DFT results

Q: What does r²SCAN give for a S–B defect pair (S<sub>O</sub>–B<sub>Si</sub>) in alpha-quartz SiO<sub>2</sub> (defect charge of -1)?
A: The atoms-in-molecules (AIM) charge of one oxygen atom 3.4 Å from the defect's center is -1.62 e, the atoms-in-molecules (AIM) charge of one silicon atom 3.4 Å from the defect's center is 3.23 e, the atoms-in-molecules (AIM) charge of one oxygen atom 3.7 Å from the defect's center is -1.62 e, the avg. Bader charge (2 O sites, 3.8 Å from defect center) is -1.62 e, the atoms-in-molecules (AIM) charge of one silicon atom 3.9 Å from the defect's center is 3.23 e and the atoms-in-molecules (AIM) charge of one oxygen atom 4.1 Å from the defect's center is -1.62 e.

Q: What does r2SCAN on r2SCAN+rVV10 geometries give for a surface O atom (bonded to H and Hf, and to Hf of the adsorbate; 0.1 Å above the adsorbate-free surface's top heavy atom) beside the adsorbed product of the step O-H* + HfCl4 → O-HfCl3* + HCl on hydroxylated (-111) face of monoclinic-phase HfO<sub>2</sub> bearing 2.3 terminal and 2.3 bridging OH groups per square nanometer (0.76 nm⁻² coverage) (remark: the product may have lower forms)?
A: The Bader atomic charge q(O) in the electronic ground state is -1.32 e and the Bader charge on O in the core-hole state, including the charge of the hole is -0.82 e.